Computed values

When the PdHf₁₁O₂₄(-221) surface (P1) is calculated with r²SCAN, the surface energy is 1.27 J/m².

We ran r²SCAN on the ThTaN₃(01-12) surface (R3c) and found that its surface energy is 1.71 J/m².

When the (31-1) surface of GeSiB5 (C2) is calculated with GGA-PBEsol (remark: may be polar), the surface energy is 2.31 J/m².

We ran r2SCAN+rVV10 on the Rh₂PdGa₄(112) surface (P4/mmm) and found that its surface energy is 1.31 J/m².